Simulation summary

formula, space group, method, formation energy per atom [eV atom⁻¹], measured
Heusler Ni2MgSn, -, MACE-MPA-0 (machine-learned potential), -0.28, -
W3NbSe2Te6, Pm, optB88-vdW, -0.20, -
W3O8, Cmmm, DFT (PBE), -2.06, W3O8 (phase not stated): formation enthalpy = -2232.2 kJ/mol (298 K)
HfNbC2, P4/mmm, DFT (PBEsol), -0.82, -